Formula; System; Theory; Calculated electronic band gap [eV]
In2SeS; free-standing 2D crystal; HSE06@PBE; 2.57